ZrCo2Ni4 in I4/mmm, No. 139 by DFT-r2SCAN → net spin moment 0.65 Bohr magnetons per atom
HfO2 in Pmn2_1, No. 31, (100) face, film thickness 5.1 Å by DFT-HSE06 → calculated band gap 4.12 eV; vs experiment: bulk HfO2 (phase not stated): band gap = 5.8 eV